Computed values

* Ga/Ta-substituted BaTiO$_{3}$ in the perovskite structure (1 Ti-site Ga and 1 Ti-site Ta per 8 f.u.), most stable configuration found, fully relaxed, monoclinic Cm, pseudocubic a ≤ b ≤ c: DFT-PBEsol (remark: the same calculation in r2SCAN+rVV10 missed its lab check; the cell is polar, so this may be a frozen ferroelectric's response) soft-mode frequency along a 137 cm-1, soft-mode frequency along b 137 cm-1, soft-mode frequency along c 167 cm-1, soft-mode share of the ionic permittivity along a 0.22, soft-mode share of the ionic permittivity along b 0.22, soft-mode share of the ionic permittivity along c 0.16
* perovskite SrZrO3 with 1 Al for Zr and 1 Ta for Zr in 8 formula units, lowest arrangement found, stress-free, space group P-1, pseudocubic axes a ≤ b ≤ c: DFT-PBEsol (remark: the same calculation in r2SCAN+rVV10 missed its lab check) soft-mode frequency along a 58 cm-1, soft-mode frequency along b 58 cm-1, soft-mode frequency along c 58 cm-1, soft-mode share of the ionic permittivity along a 0.21, soft-mode share of the ionic permittivity along b 0.39, soft-mode share of the ionic permittivity along c 0.29
* perovskite BaTiO3 with 1 La for Ba and 1 Na for Ba in 8 formula units, lowest arrangement found, stress-free, space group Cm, pseudocubic axes a ≤ b ≤ c: r2SCAN+rVV10 (remark: this method missed its lab check; the cell is polar, so this may be a frozen ferroelectric's response; its force constants are noisier than usual) soft-mode frequency along a 81 cm-1, soft-mode frequency along b 85 cm-1, soft-mode frequency along c 85 cm-1, soft-mode share of the ionic permittivity along a 0.12, soft-mode share of the ionic permittivity along b 0.13, soft-mode share of the ionic permittivity along c 0.13
* perovskite BaTiO$_{3}$ with 1 Ca substituting for Ti and 1 O vacancy per 8 formula units, most favorable arrangement found, cell and ions relaxed, space group P1, referred to pseudo-cubic axes a ≤ b ≤ c: r2SCAN+rVV10 (remark: this method missed its lab check; functionals give different space groups; the cell is polar, so this may be a frozen ferroelectric's response) soft-mode frequency along a 68 cm-1, soft-mode share of the ionic permittivity along a 0.52, soft-mode share of the ionic permittivity along b 0.24, soft-mode share of the ionic permittivity along c 0.14
* rutile-structured TiO$_{2}$ with Ti-site co-substitution of 1 La and 1 V per 16-f.u. supercell, lowest-energy config. found, stress = 0, SG P1, ideal rutile axes, a ≤ b: DFT-PBEsol (remark: the same calculation in r2SCAN+rVV10 missed its lab check; the rutile cell is partly reconstructed; the rutile cell can't hold a distortion that may lower it; the cell is polar, so this may be a frozen ferroelectric's response; undoped rutile TiO2 comes out much too soft) soft-mode frequency along a 60 cm-1, soft-mode frequency along b 55 cm-1, soft-mode frequency along c 72 cm-1, soft-mode share of the ionic permittivity along a 0.25, soft-mode share of the ionic permittivity along b 0.19, soft-mode share of the ionic permittivity along c 0.10
* perovskite-phase CaTiO$_{3}$ with Na occupying 4 of the Ca sites and Nb occupying 4 of the Ti sites in 8 formula units, single quasirandom supercell with P1 symmetry at zero stress, pseudocubic axes a, b, c from shortest to longest: DFT-PBEsol (remark: the same calculation in r2SCAN+rVV10 missed its lab check; the perovskite cell's tilts and polarity may come from its cation order; the cell is polar, so this may be a frozen ferroelectric's response) soft-mode frequency along a 70 cm-1, soft-mode frequency along b 66 cm-1, soft-mode frequency along c 79 cm-1, soft-mode share of the ionic permittivity along a 0.15, soft-mode share of the ionic permittivity along b 0.28, soft-mode share of the ionic permittivity along c 0.39
* perovskite SrTiO3 with 6 Ca for Sr and 6 Zr for Ti in 8 formula units, one quasi-random cell, stress-free, space group P1, pseudocubic axes a ≤ b ≤ c: DFT-PBEsol (remark: the same calculation in r2SCAN+rVV10 missed its lab check; the perovskite cell's tilts and polarity may come from its cation order; the cell is polar, so this may be a frozen ferroelectric's response; omits the quantum motion that keeps real SrTiO3 non-polar) soft-mode frequency along a 62 cm-1, soft-mode frequency along b 191 cm-1, soft-mode frequency along c 181 cm-1, soft-mode share of the ionic permittivity along a 0.40, soft-mode share of the ionic permittivity along b 0.09, soft-mode share of the ionic permittivity along c 0.08